Simulation summary

## Bi3O2SCl3 in Pm, #6
r2SCAN+rVV10 results
computed bandgap energy: 2.18 eV

## CaBr2O4 in C2/m
r²SCAN results
high-frequency dielectric constant: 4.11
frequency of the softest optical mode at the Brillouin-zone center: 68 1/cm
ω_max(Γ) with LO–TO splitting: 714 1/cm